First-principles data

wurtzite AlN containing 8.33 at.% lanthanum relative to total cations, (0001) film at 0% biaxial strain, one quasi-random Al44La4N48 cell, lowest unconstrained path found for polarization reversal in 48 formula units; DFT (PBEsol) (remark: not checked against measurements); ferroelectric switching barrier: 60.0 meV per formula unit
GaMe3 adsorbed on fluorinated rutile TiO2(110), with 5.2 terminal F and 5.2 bridging F per nm², coverage 0.87 per nm², intact; RPBE-D3//r²SCAN+rVV10 (remark: not checked against measurements; the gap nearly closes, so it's sensitive to the cell and method; depends on the slab's thickness; the surface is metastable, as it has a lower form; at best metastable, as a reacted form is lower in r2SCAN+rVV10); binding energy to the surface (negative if bound): -0.46 eV
dimethylaluminum chloride on clean InAs(110), coverage 0.64 per nm², intact; RPBE-D3//r²SCAN+rVV10 (remark: the same calculation in r2SCAN+rVV10 missed its lab check); binding energy relative to ½ (Me2AlCl)2 in the gas phase (negative = more stable than the free molecule): -0.75 eV
amorphous InGaZnO4, O atom (bonded to 2 Ga and 1 Zn; 3.04 Å from the defect) at an O vacancy holding two H (charge +2; as one H on metal and a hydroxyl; the missing O was bonded to 3 In and 1 Zn; nearest metals In at 2.0 Å, In at 2.3 Å, In at 2.4 Å, Zn at 2.4 Å and Zn at 3.0 Å); DFT (r2SCAN) (remark: such values missed their lab check; a learned potential made the glass); oxygen-17 quadrupolar coupling C_Q: 4.36 MHz; electric-field-gradient (EFG) asymmetry η: 0.47
vacuum-separated HfO2 (010) slab containing 6 cation layers and constructed from the monoclinic structure (space group P21/c), with 1 HF taken up on each face per 26 Å² cell; HSE06 on r²SCAN+rVV10 geometries (remark: this method missed its lab check; sensitive to the arrangement of H; the k-mesh can miss a band edge); IE from the bulk valence band edge (two-face mean): 8.63 eV
MFM capacitor at V = 0 (film: Pca21 Hf0.5Zr0.5O2 (001), both electrodes: TiN (111) with Ti termination), 8 cation planes thick, ordered alloy, rock-salt TiN strained to fit the film, abrupt single-domain model, polarization counted from cubic fluorite, with 1/2 F added for each outermost cation at its top interface, at the top electrode; r²SCAN+rVV10 (remark: this method missed its lab check; sensitive to spin; includes any change in the interface's bonding); change in the interfacial barrier E_C − E_F on ferroelectric switching (P away from minus toward the electrode): -0.19 eV; n-type SBH difference between polarization states (away from minus toward the electrode, scaled to large film thickness): -0.20 eV; λ_eff: -0.016 angstrom
Si3H8* → SiH3SiH2SiH2* + H* on Si-terminated TiSi(210) (b < c < a); optB88-vdW//rev-vdW-DF2 (remark: the same calculation in rev-vdW-DF2 missed its lab check; it probably has a faster way to split); transition-state level on the energy profile, with the gas-phase reactant as zero: -1.94 eV
molybdenite (MoS2) [P6_3/mmc, No. 194], S vacancy, 2H polytype, at the measured lattice, charge 0, atom: S with 3 Mo at 2.36 Å, 3.2 Å from the defect; r²SCAN ΔSCF (remark: such values missed their lab check, which had only other elements); S 2p binding energy shift with respect to the pristine bulk: -0.05 eV; initial-state term of ΔE_B(S 2p) (defective minus perfect crystal): -0.10 eV; final-state contribution to the S 2p core-level shift relative to the perfect crystal: 0.05 eV
electron-induced dipolar dissociation of gaseous SO2H2 into H⁻ and rearranged HSO2⁺; r²SCAN-D4//ωB97X-D3(BJ) (remark: not checked against measurements); 0 K thermochemical threshold energy: 10.27 eV
tetragonal WSi2(101) [I4/mmm, No. 139], outer planes as cut: Si/W/Si/Si at depths of 0.0/1.0/2.0/3.0 Å, axes: 3.2 × 3.2 × 7.9 Å; rev-vdW-DF2 (remark: not checked against measurements); E_vac − E_F: 5.18 eV; vs observed: WSi2 (I4/mmm): work function 4.62 eV
gaseous GaMe(NEt2), name: (diethylamido)(methyl)gallium; r²SCAN-D4//ωB97X-D3(BJ) (remark: not checked against measurements); vertical IP: 7.10 eV; AIE: 5.71 eV; EA_vert: 0.62 eV; adiabatic electron affinity (EA_a): 1.19 eV; vertical photodetachment energy of the anion: 1.51 eV
bare ruthenium(0001), reaction Ru(tmm)(CO)3 → C7H5O3Ru* + H* (by C-H scission; Ru(tmm)(CO)3 = tricarbonyl(trimethylenemethane)ruthenium) at a full inhibitor layer of isopropanol (bound by iPrOH → C3H7O* + ½ H2; 3.8 per nm²), 1.57 nm² cell; r²SCAN+rVV10; reacting C–H bond distance at the saddle point: 1.51 angstrom; reacting H–Ru bond distance at the saddle point: 1.66 angstrom; reacting C–Ru bond distance at the saddle point: 2.19 angstrom